Simulation summary

4H-SiC, H(i) defect, in the lowest-energy configuration along its migration path by DFT-PBEsol (remark: a rival form or path lies close; not checked against measurements) → lowest principal value of the elastic dipole (positive if it expands the crystal) (charge -1, Fermi level at the valence band top) 1.8 eV, middle principal value of the elastic dipole (positive if it expands the crystal) (charge -1, Fermi level at the valence band top) 1.8 eV, highest principal value of the elastic dipole (positive if it expands the crystal) (charge -1, Fermi level at the valence band top) 6.9 eV
wurtzite AlN in P63mc, Sn on Al's site, in its lowest form at each charge by DD-r2SCAN (remark: not checked against measurements) → lowest principal value of the elastic dipole (positive if it expands the crystal) (charge -1, Fermi level at the valence band top) 19.0 eV, middle principal value of the elastic dipole (positive if it expands the crystal) (charge -1, Fermi level at the valence band top) 19.8 eV, highest principal value of the elastic dipole (positive if it expands the crystal) (charge -1, Fermi level at the valence band top) 19.8 eV
W in Im-3m, S(W) defect by RPBE (remark: the same calculation in PBEsol missed its lab check) → lowest principal value of the elastic dipole (positive if it expands the crystal) -2.1 eV, middle principal value of the elastic dipole (positive if it expands the crystal) -1.5 eV, highest principal value of the elastic dipole (positive if it expands the crystal) -1.5 eV
CuAu-type In0.5Ga0.5As, v(Ga) defect, chemically ordered alloy, most stable configuration at every charge state by DFT-r2SCAN (remark: not checked against measurements) → lowest principal value of the elastic dipole (positive if it expands the crystal) (charge -3, Fermi level at the valence band top) -7.0 eV, middle principal value of the elastic dipole (positive if it expands the crystal) (charge -3, Fermi level at the valence band top) -7.0 eV, highest principal value of the elastic dipole (positive if it expands the crystal) (charge -3, Fermi level at the valence band top) -1.7 eV
β-Si3N4, nearest-neighbor O(i)–O(i) pair, energetically preferred configuration in each charge state by DFT-HSE06 (remark: not checked against measurements) → lowest principal value of the elastic dipole (positive if it expands the crystal) (charge -2, Fermi level at the valence band top) 6.7 eV, middle principal value of the elastic dipole (positive if it expands the crystal) (charge -2, Fermi level at the valence band top) 15.1 eV, highest principal value of the elastic dipole (positive if it expands the crystal) (charge -2, Fermi level at the valence band top) 33.8 eV
diamond-cubic Ge in Fd-3m, interstitial Ti, in its lowest form at each charge by DFT-r2SCAN → lowest principal value of the elastic dipole (positive if it expands the crystal) (charge +2, Fermi level at the valence band top) 7.5 eV, middle principal value of the elastic dipole (positive if it expands the crystal) (charge +2, Fermi level at the valence band top) 7.5 eV, highest principal value of the elastic dipole (positive if it expands the crystal) (charge +2, Fermi level at the valence band top) 8.1 eV
C54 TiSi2, v(Ti) defect by DFT-PBEsol (remark: not checked against measurements) → lowest principal value of the elastic dipole (positive if it expands the crystal) -5.4 eV, middle principal value of the elastic dipole (positive if it expands the crystal) -2.3 eV, highest principal value of the elastic dipole (positive if it expands the crystal) -1.9 eV
corundum (Al2O3), nearest-neighbor Si(Al)–v(O) pair, energetically preferred configuration in each charge state by DFT-HSE06 (remark: not checked against measurements) → lowest principal value of the elastic dipole (positive if it expands the crystal) (charge -1, Fermi level at the valence band top) 2.6 eV, middle principal value of the elastic dipole (positive if it expands the crystal) (charge -1, Fermi level at the valence band top) 6.8 eV, highest principal value of the elastic dipole (positive if it expands the crystal) (charge -1, Fermi level at the valence band top) 26.7 eV
L12 Al3Sc in Pm-3m, Sb on Al's site by RPBE (remark: not checked against measurements) → lowest principal value of the elastic dipole (positive if it expands the crystal) 4.8 eV, middle principal value of the elastic dipole (positive if it expands the crystal) 4.8 eV, highest principal value of the elastic dipole (positive if it expands the crystal) 4.9 eV
bixbyite In2O3 in Ia-3, nearest-neighbor H(i)–O(i) pair, energetically preferred configuration in each charge state by DFT-r2SCAN (remark: the pair may not be bound; the supercell may bias an open shell's anisotropy; not checked against measurements) → lowest principal value of the elastic dipole (positive if it expands the crystal) (charge +2, Fermi level at the valence band top) 11.2 eV, middle principal value of the elastic dipole (positive if it expands the crystal) (charge +2, Fermi level at the valence band top) 14.4 eV, highest principal value of the elastic dipole (positive if it expands the crystal) (charge +2, Fermi level at the valence band top) 18.3 eV
quartz-type GeO2, N(O) defect, energetically preferred configuration in each charge state by DFT-HSE06 (remark: the supercell may bias an open shell's anisotropy; not checked against measurements) → lowest principal value of the elastic dipole (positive if it expands the crystal) (charge 0) -0.4 eV, middle principal value of the elastic dipole (positive if it expands the crystal) (charge 0) 0.0 eV, highest principal value of the elastic dipole (positive if it expands the crystal) (charge 0) 1.6 eV
beta-Ga2O3 in C2/m, nearest-neighbor Li(Ga)–Li(Ga) pair, energetically preferred configuration in each charge state by DFT-r2SCAN (remark: not checked against measurements) → lowest principal value of the elastic dipole (positive if it expands the crystal) (charge 0) -5.5 eV, middle principal value of the elastic dipole (positive if it expands the crystal) (charge 0) 5.1 eV, highest principal value of the elastic dipole (positive if it expands the crystal) (charge 0) 19.2 eV
baddeleyite-type HfO2, Ru(i) defect, energetically preferred configuration in each charge state by DFT-HSE06 (remark: the supercell may bias an open shell's anisotropy; not checked against measurements) → lowest principal value of the elastic dipole (positive if it expands the crystal) (charge +1, Fermi level at the valence band top) 4.2 eV, middle principal value of the elastic dipole (positive if it expands the crystal) (charge +1, Fermi level at the valence band top) 11.7 eV, highest principal value of the elastic dipole (positive if it expands the crystal) (charge +1, Fermi level at the valence band top) 17.0 eV
diamond cubic Si in Fd-3m, nearest-neighbor Al(Si)–Ga(Si) pair, energetically preferred configuration in each charge state by DD-r2SCAN (remark: the pair may not be bound) → lowest principal value of the elastic dipole (positive if it expands the crystal) (charge -2, Fermi level at the valence band top) 4.7 eV, middle principal value of the elastic dipole (positive if it expands the crystal) (charge -2, Fermi level at the valence band top) 5.0 eV, highest principal value of the elastic dipole (positive if it expands the crystal) (charge -2, Fermi level at the valence band top) 5.0 eV
monoclinic ZrO2 in P21/c, nearest-neighbor Ti(Zr)–v(Zr) pair, energetically preferred configuration in each charge state by DD-r2SCAN (remark: not checked against measurements) → lowest principal value of the elastic dipole (positive if it expands the crystal) (charge -4, Fermi level at the valence band top) -1.3 eV, middle principal value of the elastic dipole (positive if it expands the crystal) (charge -4, Fermi level at the valence band top) 4.6 eV, highest principal value of the elastic dipole (positive if it expands the crystal) (charge -4, Fermi level at the valence band top) 20.7 eV
fcc Rh, nearest-neighbor Nb(Rh)–v(Rh) pair, in the lowest-energy configuration along its migration path by DFT-PBEsol (remark: a rival form or path lies close; this method missed its lab check) → lowest principal value of the elastic dipole (positive if it expands the crystal) -4.8 eV, middle principal value of the elastic dipole (positive if it expands the crystal) -2.1 eV, highest principal value of the elastic dipole (positive if it expands the crystal) -2.0 eV
hexagonal La2O3, nearest-neighbor O(i)–O(i) pair, energetically preferred configuration in each charge state by DFT-HSE06 (remark: the pair may not be bound; not checked against measurements) → lowest principal value of the elastic dipole (positive if it expands the crystal) (charge 0) 13.2 eV, middle principal value of the elastic dipole (positive if it expands the crystal) (charge 0) 14.1 eV, highest principal value of the elastic dipole (positive if it expands the crystal) (charge 0) 22.6 eV
low quartz (SiO2), Os(Si) defect, energetically preferred configuration in each charge state by DD-r2SCAN (remark: the supercell may bias an open shell's anisotropy; not checked against measurements) → lowest principal value of the elastic dipole (positive if it expands the crystal) (charge +1, Fermi level at the valence band top) -1.7 eV, middle principal value of the elastic dipole (positive if it expands the crystal) (charge +1, Fermi level at the valence band top) 0.6 eV, highest principal value of the elastic dipole (positive if it expands the crystal) (charge +1, Fermi level at the valence band top) 5.1 eV
alpha-Ti in P63/mmc, Re on Ti's site next to a vacancy of Ti, in the lowest form on its migration path by DFT-r2SCAN (remark: a rival form or path lies close; the same calculation in PBEsol missed its lab check) → lowest principal value of the elastic dipole (positive if it expands the crystal) -16.7 eV, middle principal value of the elastic dipole (positive if it expands the crystal) -12.1 eV, highest principal value of the elastic dipole (positive if it expands the crystal) 3.0 eV
zinc blende Si0.5Ge0.5, nearest-neighbor P(Ge)–O(i) pair, chemically ordered alloy, most stable configuration at every charge state by DFT-HSE06 (remark: not checked against measurements) → lowest principal value of the elastic dipole (positive if it expands the crystal) (charge -1, Fermi level at the valence band top) -3.0 eV, middle principal value of the elastic dipole (positive if it expands the crystal) (charge -1, Fermi level at the valence band top) 0.0 eV, highest principal value of the elastic dipole (positive if it expands the crystal) (charge -1, Fermi level at the valence band top) 1.8 eV
ε-CoSi, In(Co) defect by RPBE (remark: not checked against measurements) → lowest principal value of the elastic dipole (positive if it expands the crystal) 17.9 eV, middle principal value of the elastic dipole (positive if it expands the crystal) 17.9 eV, highest principal value of the elastic dipole (positive if it expands the crystal) 22.7 eV
B3 AlAs, O(As) defect, energetically preferred configuration in each charge state by DFT-r2SCAN (remark: not checked against measurements) → lowest principal value of the elastic dipole (positive if it expands the crystal) (charge -1, Fermi level at the valence band top) -18.1 eV, middle principal value of the elastic dipole (positive if it expands the crystal) (charge -1, Fermi level at the valence band top) -14.9 eV, highest principal value of the elastic dipole (positive if it expands the crystal) (charge -1, Fermi level at the valence band top) -1.9 eV
HfZrO4 in Pc, C on O's site next to N on O's site, an ordered alloy, in its lowest form at each charge by DFT-HSE06 (remark: not checked against measurements) → lowest principal value of the elastic dipole (positive if it expands the crystal) (charge +3, Fermi level at the valence band top) 1.5 eV, middle principal value of the elastic dipole (positive if it expands the crystal) (charge +3, Fermi level at the valence band top) 14.1 eV, highest principal value of the elastic dipole (positive if it expands the crystal) (charge +3, Fermi level at the valence band top) 15.8 eV
wurtzite ZnO in P63mc, P on Zn's site, in its lowest form at each charge by DD-r2SCAN (remark: not checked against measurements) → lowest principal value of the elastic dipole (positive if it expands the crystal) (charge +3, Fermi level at the valence band top) 8.0 eV, middle principal value of the elastic dipole (positive if it expands the crystal) (charge +3, Fermi level at the valence band top) 11.2 eV, highest principal value of the elastic dipole (positive if it expands the crystal) (charge +3, Fermi level at the valence band top) 11.2 eV
zinc blende InP, Cl(i) defect, in the lowest-energy configuration along its migration path by DFT-HSE06 (remark: the same calculation in r2SCAN missed its lab check) → lowest principal value of the elastic dipole (positive if it expands the crystal) (charge +1, Fermi level at the valence band top) 6.2 eV, middle principal value of the elastic dipole (positive if it expands the crystal) (charge +1, Fermi level at the valence band top) 7.3 eV, highest principal value of the elastic dipole (positive if it expands the crystal) (charge +1, Fermi level at the valence band top) 19.8 eV
cubic diamond (C), substitutional manganese dopant, most favourable atomic arrangement for each defect charge by DD-r2SCAN → lowest principal value of the elastic dipole (positive if it expands the crystal) (charge 0) 24.0 eV, middle principal value of the elastic dipole (positive if it expands the crystal) (charge 0) 24.0 eV, highest principal value of the elastic dipole (positive if it expands the crystal) (charge 0) 29.3 eV
wurtzite GaN in P63mc, Zn on Ga's site, in its lowest form at each charge by DFT-HSE06 (remark: not checked against measurements) → lowest principal value of the elastic dipole (positive if it expands the crystal) (charge -1, Fermi level at the valence band top) 1.7 eV, middle principal value of the elastic dipole (positive if it expands the crystal) (charge -1, Fermi level at the valence band top) 1.7 eV, highest principal value of the elastic dipole (positive if it expands the crystal) (charge -1, Fermi level at the valence band top) 4.0 eV
rhombohedral perovskite LaAlO3, N(i) defect, in the lowest-energy configuration along its migration path by DFT-HSE06 (remark: rough, as the host's stress is far from linear; a rival form or path lies close; not checked against measurements) → lowest principal value of the elastic dipole (positive if it expands the crystal) (charge -1, Fermi level at the valence band top) 8.2 eV, middle principal value of the elastic dipole (positive if it expands the crystal) (charge -1, Fermi level at the valence band top) 17.9 eV, highest principal value of the elastic dipole (positive if it expands the crystal) (charge -1, Fermi level at the valence band top) 32.6 eV
hcp Ru in P63/mmc, P on Ru's site by DFT-r2SCAN (remark: the same calculation in PBEsol missed its lab check) → lowest principal value of the elastic dipole (positive if it expands the crystal) -3.0 eV, middle principal value of the elastic dipole (positive if it expands the crystal) -3.0 eV, highest principal value of the elastic dipole (positive if it expands the crystal) -2.7 eV
anatase TiO2 in I41/amd, F(O) defect, energetically preferred configuration in each charge state by DFT-r2SCAN (remark: not checked against measurements) → lowest principal value of the elastic dipole (positive if it expands the crystal) (charge +1, Fermi level at the valence band top) 2.1 eV, middle principal value of the elastic dipole (positive if it expands the crystal) (charge +1, Fermi level at the valence band top) 2.6 eV, highest principal value of the elastic dipole (positive if it expands the crystal) (charge +1, Fermi level at the valence band top) 2.7 eV
khatyrkite (CuAl2), Ni(Al) defect by RPBE (remark: not checked against measurements) → lowest principal value of the elastic dipole (positive if it expands the crystal) -6.5 eV, middle principal value of the elastic dipole (positive if it expands the crystal) -4.1 eV, highest principal value of the elastic dipole (positive if it expands the crystal) -1.3 eV
MnP-type NiSi in Pnma, Ni(Si) defect by RPBE (remark: not checked against measurements) → lowest principal value of the elastic dipole (positive if it expands the crystal) -4.5 eV, middle principal value of the elastic dipole (positive if it expands the crystal) -2.2 eV, highest principal value of the elastic dipole (positive if it expands the crystal) 2.8 eV